First-principles data

Calculations on Br4CaInTl (#8) with GGA-PBEsol yield a computed band gap of 2.7 eV.